rev-vdW-DF2 run on CH₃CH₂I adsorbed on the Ru(0001) surface with 1.9 preadsorbed Cp ligands per nm², 1.59 nm² cell finished: closest I(ads)–Ru(surf) contact = 2.71 angstrom, r_max(C–H), adsorbate-internal bonds = 1.11 angstrom, d(C–C) in the adsorbate = 1.50 angstrom, C–I bond distance in the adsorbate = 2.33 angstrom